According to GGA-PBEsol, Ti substituting for Sc in ScZrRh2 (P4/mmm) (1 in 8) has a substitution energy of 0.72 eV.

At the rVV10 level, Al substituting for Sn in SnTiSe4 (P-3m1) (1-in-6 replacement) shows a substitution energy of -0.87 eV.

At the DFT-LDA level, Na substituting for Sr (8-fold site) in PdSr3P4 (Immm) (1-in-12 replacement) (remark: doubtful: it includes the strain energy of another functional's geometry) shows a substitution energy of 1.96 eV.

According to HSE06 hybrid DFT, Au substituting for Zn (site 2 of 2) in ZnHgCdS3 (Pmm2) (1-in-4 replacement) (remark: doubtful: it includes the strain energy of another functional's geometry) has a substitution energy of 2.99 eV.